Mg3BN3 [P4/mmm, No. 123], substitutional Pt on the B site, 1 in 8 by HSE => calculated max. energy gap near E_F 1.127 eV, calculated highest occupied to lowest unoccupied eigenvalue gap 0.000 eV, total magnetic moment per cell 1.006 μ_B, largest local spin magnetic moment μ_spin 0.728 μ_B
Ta5NbMo6 [Immm, No. 71], (001) surface, 6.8 Å film by r²SCAN => average nearest-neighbor distance 2.749 Å, extent of the slab's atomic coordinates along the surface normal 4.494 Å, closest atom–atom distance 2.733 Å
Mg2Pd8Zn [P4/mmm, No. 123], substitutional Li on the Pd site (site 1 of 3), 1 in 32 by HSE => density of states within about 0.4 eV of the Fermi energy 0.431 states/eV per atom
orthorhombic perovskite ScVO3, (001) surface, 5.0 Å film by r²SCAN => ionisation energy 4.10 eV
YBiV2O8 [I-4m2, No. 119], substitutional H on the O site (site 2 of 2), 12.5% H by HSE (remark: doubtful: differences from other cells or methods may come from unequal k-meshes, smearings or other settings) => largest local spin magnetic moment μ_spin 0.730 μ_B
RhCo6Ni2Al3 [Fmmm, No. 69] by r²SCAN => density of states within about 0.4 eV of the Fermi energy 0.765 states/eV per atom, spin polarisation near the Fermi level -56.31 %, largest local spin magnetic moment μ_spin 1.908 μ_B
Ga2V2O7 [C2/m], (010) surface, 4.3 Å film by PBEsol+SOC => E_vac − E_F 4.45 eV
SrScP [P4/nmm, No. 129], (100) surface, 4.2 Å film by r²SCAN => E_vac − E_F 3.14 eV
Mg2Cd2STe3 [Cm, No. 8], (010) surface, 6.7 Å film by GGA-PBEsol => electron affinity (EA) 3.61 eV
LaTe2S, neutral Te vacancy defect in a sheet, 32-atom cell, from the pure elements by GGA-PBEsol (remark: doubtful) => ΔE_f 0.68 eV
Hf4NbC4N [R-3m, No. 166], substitutional Ta on the Hf site (next to 6 C), 1 in 16 by r²SCAN => density of states within about 0.4 eV of the Fermi energy 0.225 states/eV per atom
In3N2P [R3, No. 146], substitutional Al on the In site (site 3 of 4), 1 in 12 by HSE => calculated max. energy gap near E_F 0.373 eV, calculated highest occupied to lowest unoccupied eigenvalue gap 0.373 eV
Ba2Ag4Bi3Sb [P-4m2, No. 115], neutral Ba vacancy defect, 30-atom cell by r2SCAN+SOC => density of states within about 0.4 eV of the Fermi energy 0.359 states/eV per atom
GaSF [Pnnm], sheet, 4 layers by HISS => ionisation energy 9.89 eV
Cs2BaI4 [C2/m, No. 12] by r²SCAN => conduction-band effective mass 0.65 m_e
Tl4InI5, (010) film, about 10 Å thick, with Na for the outermost In by HSE => electron affinity (EA) 2.68 eV
Ag4Sn2Se5 [R-3m, No. 166], (10-11) surface, 7.2 Å film by HISS => calculated band-gap energy 0.00 eV
InGaAl2P4 [Amm2, No. 38], substitutional Ti on the In site, 1 in 4 by HLE16 => total magnetic moment per cell 0.998 μ_B, largest local spin magnetic moment μ_spin 1.160 μ_B
Nb2Sn3S7Se3 [Cm, No. 8], nanosheet, 2 layers by HSE06+D3(BJ) (remark: doubtful: this k-mesh is coarse for a metal) => ionisation energy 5.78 eV
Mg4AlNbO8 [F-43m], neutral Nb vacancy, 56-atom cell, from the pure elements by GGA-PBEsol => ΔE_f 18.13 eV
SrAg6F8 [R-3], neutral Ag vacancy, 30-atom cell by GGA-PBEsol => mean radial shift ⟨Δr⟩ of the defect's first neighbours (negative if inward) -0.147 Å, largest displacement magnitude among host-lattice atoms 0.777 Å
Sc2RuZn2 [I4/mmm, No. 139], (101) surface, 6.3 Å film by r²SCAN => E_vac − E_F 3.27 eV
Ta3NbMn2, (110) film, about 9 Å thick ({110} on the underlying cubic axes), with Co for the outermost Mn by r²SCAN => E_vac − E_F 4.39 eV
CoAl3 [P42/mnm, No. 136], (100) surface, 12.4 Å film by HSE => calculated band-gap energy 0.00 eV
WMo3 [Pm-3n, No. 223], neutral antisite Mo on the W sublattice, 32-atom cell, W-rich by GGA-PBEsol => ΔE_f -0.08 eV
Zn3In [Cmcm, No. 63], (010) surface, 12.6 Å film by r²SCAN => E_vac − E_F 4.20 eV
Ta2CrCo3 [R-3m], Mn substituting for Co, 1 in 12 by r²SCAN => a 4.814 Å, lattice parameter c 11.36 Å, mean dopant-site bond length (CN = 6) 2.372 Å, per-atom volume change ΔV/V_0 0.236 %
Ir3Co [R-3m], (11-20) surface, 6.7 Å film by r²SCAN (remark: doubtful) => E_vac − E_F 4.59 eV
CaZnTeO5 [C2/c, No. 15] by GW (G0W0 from HSE06) => calculated max. energy gap near E_F 4.910 eV, calculated highest occupied to lowest unoccupied eigenvalue gap 4.910 eV
UPb2TeO8 [P21/c, No. 14], (001) surface, 11.9 Å film by HISS => ionisation energy 7.05 eV
Heusler MgPd2Sb, (110) surface, 6.8 Å film by r2SCAN+SOC => surface energy σ 0.82 J/m2
Co2PtNi3 [Amm2, No. 38], (010) surface, 7.7 Å film by HSEsol (remark: doubtful: it includes the strain energy of another functional's geometry) => surface energy σ 2.02 J/m2